## Ti2N2O (Cmc21)
DFT (PBE) results
formation energy: -1.83 eV atom⁻¹

## orthorhombic ferric arsenate (FeAsO4) (Cmcm)
DFT (PBEsol) results
remark: doubtful: the average over energy may be far from the value at the Fermi level itself, and can even change the other way
density of states within about 0.4 eV of the Fermi energy: 0.209 states/eV per atom
spin polarization near the Fermi level: -4.90 %